First-principles data

[HSEsol] PbI2, two-dimensional structure, bilayer, parallel stacking, I over Pb: theoretical band gap = 3.1 eV
[PBE+D3(BJ)] PtSe2, two-dimensional structure, bilayer, parallel stacking, Se above subsurface Se: lattice constant a = 3.731 Å, mean distance to the nearest neighbour = 2.518 Å, height between the outermost atoms = 7.614 Å, spacing of the two layers' centres = 4.985 Å